DFT (r2SCAN) predicts that orthorhombic Ba2SrAg(100) surface (Pnma, No. 62) (slab thickness = 8.5 Å) has a mean distance to the nearest neighbour of 3.373 Å, a distance between the film's outermost nuclei of 7.068 Å and a shortest distance between two atoms of 3.182 Å.
PET-OMat-S (machine-learned potential) gives orthorhombic NbCo2Ni2Ag (Imm2, No. 44) a formation energy of -0.04 eV/atom.
BEEF-vdW predicts that orthorhombic La2Cu8AlIn (Immm, No. 71) (remark: doubtful: it includes the strain energy of another functional's geometry) has an energy of mixing from LaCu4In and LaCu4Al in the Cmmm structure of 4.605 meV/atom.
mBEEF predicts that neutral antisite Mg on the Si sublattice (MgSi) in tetragonal magnesium silicide (P4/nmm, No. 129) (periodic cell with 24 atoms) (remark: doubtful) has a density of states within about 0.4 eV of the Fermi level of 0.284 states/eV per atom.
DFT-PBEsol predicts that Ti4FeNi (P4/mmm) has a lowest optical phonon at the zone centre (negative if imaginary) of 104.3 cm⁻¹.
DFT (r2SCAN) gives tetragonal VFe4Pt5(110) surface (P4/mmm, No. 123) (slab thickness = 7.6 Å) a calculated band gap of 0.00 eV.
DFT-PBEsol predicts that a neutral Al vacancy (VAl) in triclinic Cs2Al2P2O9 (P-1, No. 2) (45-atom supercell, referenced to the pure elements) has a formation energy of 12.70 eV.
DFT-PBEsol predicts that tetragonal BaCo2N2 (I4/mcm, No. 140) has a density of states within about 0.4 eV of the Fermi level of 0.287 states/eV per atom.